Computed values

## reaction Zn(Me-amd)* → Zn* + Me-amd* on Ru(0001), Me-amd: N,N'-dimethylacetamidinate
rev-vdW-DF2 results
remark: this method puts whole depositions too far uphill
reaction energy at infinite separation of the adsorbed species: -0.42 eV